Simulation summary

| Crystal | System | Theory | Remark | Result |
|---|---|---|---|---|
| dried amorphous SiO2, with strained, exposed Si and 1.4 free OH per nm² | N atom (bonded to 2 C and Hf, and to Si of the surface) of intact adsorbed Hf(NEtMe)4, coverage 0.69 per nm² | PBEsol ΔSCF on r2SCAN+rVV10 geometries | its lab check passed, but had no case like this; one small patch, and a learned potential made the glass; the surface is metastable, as it has a lower form; at best metastable, as a reacted form is lower | N 1s XPS peak position on a binding-energy scale zeroed at the adsorbate-free surface's vacuum level and calibrated with one measured line 404.91 eV |
| clean β-Si₃N₄(0001) surface | surface N atom (bonded to H and 2 Si; 0.3 Å below the adsorbate-free surface's top heavy atom) beside reacted MeOH (split into CH3O (on Si) and H (on N)), surface coverage 0.67 nm⁻² | r2SCAN ΔSCF on r2SCAN+rVV10 geometries | its lab check passed, but had no case like this; the surface is metastable, as it has a lower form; other products may be lower | N 1s XPS peak position on a binding-energy scale zeroed at the adsorbate-free surface's vacuum level and calibrated with one measured line 403.42 eV; ΔEB(N 1s) relative to the substrate line 0.78 eV; N 1s initial-state shift vs. the substrate line 0.19 eV; final-state contribution to the N 1s core-level shift relative to the substrate peak 0.59 eV |